Calculated properties

## MgGa5 in P-62m, No. 189
r2SCAN meta-GGA results
ΔHf: 0.06 eV per atom

## InB3PSb3 in Pmm2, No. 25
OFR2 results
ΔHf: 0.23 eV per atom

## Fe2As2O7 in C2/m, No. 12
rMS-RPBEl results
remark: doubtful: it includes the strain energy of another functional's geometry
ΔHf: -0.99 eV per atom

## Al3B2P3Sb2 in R3m, No. 160
r2SCAN meta-GGA results
ΔHf: -0.11 eV per atom

## MgAg2SnTe4 in I-42m, No. 121
vdW-DF results
remark: doubtful: it includes the strain energy of another functional's geometry
ΔHf: -0.25 eV per atom

## BeMgSn2As4 in I-42m, No. 121
BEEF-vdW results
ΔHf: -0.23 eV per atom

## In4Se3S3 in Cm
rVV10 results
ΔHf: -0.56 eV per atom

## Cd3Zn4Te7 in R3m, No. 160
mBEEF results
remark: doubtful: it includes the strain energy of another functional's geometry
ΔHf: -0.52 eV per atom

## Mg2Zr3O8 in C2/m
SevenNet-0 (machine-learned potential) results
ΔHf: -3.04 eV per atom

## ordered Ba0.25Sr0.75InN in I4mm, No. 107
PET-OMAD-S (machine-learned potential) results
ΔHf: -0.48 eV per atom

## Ge6S5Se in C2/m
r2SCAN meta-GGA results
ΔHf: -0.15 eV per atom

## PdSiGe in Pmn21, No. 31
GGA-PBEsol results
ΔHf: -0.30 eV per atom

## Sr2TlIO6 in R3
MS-PBEl results
ΔHf: -1.52 eV per atom

## HfNi5 in F-43m
rMS-RPBEl results
ΔHf: -0.34 eV per atom

## MgTiO3 perovskite in Pnma, No. 62
r2SCAN meta-GGA results
ΔHf: -3.16 eV per atom
lab value: MgTiO3 (R-3): formation enthalpy = -1572.6 kJ/mol (298.15 K, solution calorimetry)

## KMgSb in P4/nmm, No. 129
HSE06 hybrid DFT results
remark: doubtful: it includes the strain energy of another functional's geometry
ΔHf: -0.69 eV per atom

## Ba2PdAgC in P4/mmm, No. 123
GGA-PBEsol results
ΔHf: -0.04 eV per atom

## La3Y2LuSb3Bi3 in Cm
optB88-vdW results
remark: doubtful: it includes the strain energy of another functional's geometry
ΔHf: -1.11 eV per atom

## Sn4CdTe5 in I4/m, No. 87
GGA-PBEsol results
ΔHf: -0.28 eV per atom

## ordered GaSn0.25Ge0.75Se in Cm, No. 8
SevenNet-l3i5 (machine-learned potential) results
remark: doubtful: it includes the strain energy of another functional's geometry
ΔHf: -0.37 eV per atom

## MgGaAlO4 in Imma, No. 74
HSE06 hybrid DFT results
ΔHf: -2.66 eV per atom

## NaLi2Nb3O6 in Cm, No. 8
r2SCAN+D3(BJ)-ATM results
remark: doubtful: it includes the strain energy of another functional's geometry
ΔHf: -2.55 eV per atom

## LuAlO3 in Imma, No. 74
HSE06 hybrid DFT results
ΔHf: -3.43 eV per atom

## Cu2CdTiSTe3 in Cm, No. 8
BEEF-vdW results
ΔHf: -0.41 eV per atom